crystal  symmetry  system  theory  remark  result
reaction MoO2(acac)2* + O* → MoO2(acac)* + CH3C(O)2CHC(CH3)O* on Mo(321) precovered with 7.8 O per nm²  -  1.67 nm² cell, acac: acetylacetonate  harmonic transition-state theory on rev-vdW-DF2  this method missed its lab check on clean surfaces' barriers; the layer rearranges into a higher form than its reference, and a lower one may exist; only an estimate, as no saddle converged; may be too fast, as any rise to the separated fragments isn't counted  log10 of the forward rate constant in site⁻¹ s⁻¹ at 200 °C and unit coverages -18.5; log10 of the forward rate constant in site⁻¹ s⁻¹ at 300 °C and unit coverages -13.4; log10 of the forward rate constant in site⁻¹ s⁻¹ at 400 °C and unit coverages -9.9
HfZrO4  Pc  Al on Hf's site next to Si on Hf's site, polar orthorhombic phase, Hf and Zr in alternate (001) planes, charge -1, atom: Si with 4 O at 1.64 to 1.69 Å, part of the defect  r2SCAN ΔSCF  such values missed their lab check; the frozen core may make Si's shifts 10 to 20% too large  Si 2p binding energy minus that of silicon substituting for hafnium in charge state 0 -0.44 eV; initial-state Si 2p binding-energy shift with respect to the Si_Hf defect with charge 0 -0.43 eV; final-state contribution to the Si 2p core-level shift relative to Si on the Hf site in charge state 0 -0.01 eV